Calculated properties

Within r²SCAN, K replacing La (K_La) in hexagonal lanthanum sesquioxide (remark: this charge state isn't settled) is found to have a Bader charge of the K atom in charge state +1 of 0.80 e.